Calculated properties

HSE predicts that C8H10ClN3O (P-1) has a calculated least direct gap of 3.75 eV and a calculated band gap with spin-orbit coupling of 3.70 eV.
HSE gives KS4SiY (P2_1, #4) a calculated least direct gap of 3.91 eV and a calculated band gap with spin-orbit coupling of 3.87 eV.
HSE gives Cu3Ga7Se12 (Cm) a calculated least direct gap of 0.46 eV, a calculated band gap with spin-orbit coupling of 0.45 eV and a calculated least direct gap with spin-orbit coupling of 0.45 eV.
HSE gives As2Ba5O2 (Ima2, #46) a calculated least direct gap of 1.83 eV and a calculated band gap with spin-orbit coupling of 1.72 eV.
r2SCAN+U+rVV10 gives NaCrBr4 (C2/m) a calculated least direct gap of 1.64 eV.
r2SCAN+U gives Au2InNiO6 (C2/c, #15) a calculated least direct gap of 0.88 eV and a calculated band gap with spin-orbit coupling of 0.74 eV.
HSE predicts that Br6CrSnTl (P312, #149) has a calculated least direct gap of 1.92 eV and a calculated band gap with spin-orbit coupling of 1.83 eV.
HSE gives C13H13Cl2CuN3OS (P-1) a calculated least direct gap of 2.29 eV.
HSE gives Cl8MgNa3Tl3 (R-3m, #166) a calculated least direct gap of 4.21 eV, a calculated band gap with spin-orbit coupling of 3.62 eV and a calculated least direct gap with spin-orbit coupling of 4.01 eV.
r²SCAN gives Ag2F6GaLi (P2_1/c, #14) a calculated least direct gap of 2.64 eV.
HSE predicts that EuHIO (C2/m, #12) has a calculated least direct gap of 2.70 eV and a calculated band gap with spin-orbit coupling of 2.44 eV.
HSE gives Ca2HgSn (Fm-3m, #225) a calculated least direct gap of 0.25 eV, a calculated band gap with spin-orbit coupling of 0.05 eV and a calculated least direct gap with spin-orbit coupling of 0.11 eV.
HSE gives Fr2US3 (C2/m) a calculated least direct gap of 2.47 eV.
HSE predicts that Ba4Fe2O11Y2 (Pmc2_1, #26) has a calculated least direct gap of 2.17 eV.
HSE predicts that NdO6Pr2Rb3 (C2/m, #12) (remark: 4f levels left out) has a calculated least direct gap of 4.84 eV.
HSE predicts that Ac2CoMnO6 (Fm-3m, #225) has a calculated least direct gap of 2.98 eV and a calculated band gap with spin-orbit coupling of 2.04 eV.
HSE gives CsNaO3Ti (Cmcm, #63) a calculated least direct gap of 5.22 eV and a calculated band gap with spin-orbit coupling of 5.16 eV.
HSE predicts that Na2NiSeS (Cmc21) has a calculated least direct gap of 2.66 eV and a calculated band gap with spin-orbit coupling of 2.13 eV.
HSE gives Ga4SSe3 (P6_3mc, #186) a calculated least direct gap of 1.99 eV and a calculated band gap with spin-orbit coupling of 1.96 eV.
HSE predicts that CuO5Se (P2_1/c, #14) has a calculated least direct gap of 3.36 eV.
HSE predicts that NbO3Tl (R-3, #148) has a calculated least direct gap of 3.77 eV, a calculated band gap with spin-orbit coupling of 2.96 eV and a calculated least direct gap with spin-orbit coupling of 3.50 eV.
HSE gives Bi4O11Ru2 (P-1, #2) a calculated least direct gap of 1.37 eV.
GW (G0W0@r2SCAN) gives BiSbTe3 (P2/m, #10) a calculated least direct gap of 0.66 eV, a quasiparticle weight at valence top of 0.76 and a quasiparticle weight at conduction bottom of 0.77.
HSE predicts that Cs4Re6Se13 (C2/c, #15) has a calculated least direct gap of 1.84 eV, a calculated band gap with spin-orbit coupling of 1.79 eV and a calculated least direct gap with spin-orbit coupling of 1.79 eV.